Computed values

Ni₁₂CoMn₂ (C2/m) by DFT-r2SCAN → electronic density of states near the Fermi level (within about 0.4 eV) 0.965 states/eV per atom, spin polarization P close to the Fermi level -65.96 %, maximum local spin moment 3.518 μB, ΔH_mix relative to CoNi₄ (R3̄m) and MnNi₄ (R3̄m) -32.87 meV per atom
Ge₂Si₅C₅Sn₂ (R3m), Pb atom occupying a Ge lattice site (site 2 of 2), 1-in-6 replacement by r²SCAN+rVV10 → electronic density of states near the Fermi level (within about 0.4 eV) 0.142 states/eV per atom
Pt₂Ta (Immm) by AM05 → electronic density of states near the Fermi level (within about 0.4 eV) 0.521 states/eV per atom
Nb6Mo5Pt (Immm) by DFT-HSE06 → electronic density of states near the Fermi level (within about 0.4 eV) 0.437 states/eV per atom
NbSr₆O₈ (Fm3̄m), neutral vacancy on the O sublattice (6-fold site), 30-site supercell by DFT-r2SCAN → electronic density of states near the Fermi level (within about 0.4 eV) 0.421 states/eV per atom
ZnTi₃O (Cmcm), neutral vacancy on the Ti sublattice (site 1 of 2), 30-site supercell by DFT-r2SCAN → electronic density of states near the Fermi level (within about 0.4 eV) 0.672 states/eV per atom
Hf2TiSSe5 (Cm), Br substituting for Se (site 5 of 5), 1 in 15 by rVV10 → electronic density of states near the Fermi level (within about 0.4 eV) 0.372 states/eV per atom
Sc₃C (R3̄m), neutral vacancy on the Sc sublattice (3-fold site), 36-site supercell by vdW-DF2 → electronic density of states near the Fermi level (within about 0.4 eV) 1.165 states/eV per atom
CuPd₅Ti₂ (I4/mmm) by DFT-r2SCAN → electronic density of states near the Fermi level (within about 0.4 eV) 0.769 states/eV per atom, spin polarization P close to the Fermi level 54.58 %, maximum local spin moment 0.501 μB
Pd₂B (Pnnm), W atom occupying a Pd lattice site, 1-in-16 replacement by DFT-r2SCAN → electronic density of states near the Fermi level (within about 0.4 eV) 0.324 states/eV per atom
InCu₅ (P6̄2m), Sn atom occupying an In lattice site, 1-in-6 replacement by DFT-HSE06 → electronic density of states near the Fermi level (within about 0.4 eV) 0.246 states/eV per atom
La₄O (Pm3̄m), F atom occupying an O lattice site, x_F = 12.5% by mBEEF (remark: doubtful) → electronic density of states near the Fermi level (within about 0.4 eV) 1.052 states/eV per atom
In₃Pt₂ (P3̄m1) by optB88-vdW → electronic density of states near the Fermi level (within about 0.4 eV) 0.274 states/eV per atom
WCrN₂ (Cm), neutral N self-interstitial, 32-site supercell by DFT-PBEsol → electronic density of states near the Fermi level (within about 0.4 eV) 0.490 states/eV per atom, spin polarization P close to the Fermi level 0.22 %, net μ_spin per cell 2.739 μB, maximum local spin moment 1.895 μB
Zr₃O (R3̄c) by N12 → electronic density of states near the Fermi level (within about 0.4 eV) 0.649 states/eV per atom
Ti₅Te₈ (C2/m), neutral vacancy on the Te sublattice (site 2 of 3), 26-site supercell by r²SCAN+SOC → electronic density of states near the Fermi level (within about 0.4 eV) 0.856 states/eV per atom